Calculations on YbLuCo4 in I-4m2 with optB88-vdW (remark: 4f moments left out) yield a DOS near E<sub>F</sub> (about ±0.4 eV) of 1.292 states/eV per atom, an electron spin polarization in an energy window around E<sub>F</sub> of -35.64 % and a maximum site-projected spin moment of 0.775 μB.
With DFT (PBEsol), we obtain for MoAu<sub>5</sub> in C2/m a DOS near E<sub>F</sub> (about ±0.4 eV) of 0.642 states/eV per atom, an electron spin polarization in an energy window around E<sub>F</sub> of 11.63 %, a frequency of the highest optical mode at Γ in the computed cell of 191.7 1/cm and a maximum site-projected spin moment of 0.622 μB.
Calculations on Co<sub>2</sub>InB<sub>2</sub> in Cmmm with DFT (r2SCAN) yield a DOS near E<sub>F</sub> (about ±0.4 eV) of 0.484 states/eV per atom and a frequency of the highest optical mode at Γ in the computed cell of 887.9 1/cm.
Calculations on W2ZnO4 in Fd-3m (-2.25% biaxial strain in the (111) plane, other dimensions held) with rev-vdW-DF2 yield a DOS near E<sub>F</sub> (about ±0.4 eV) of 0.369 states/eV per atom.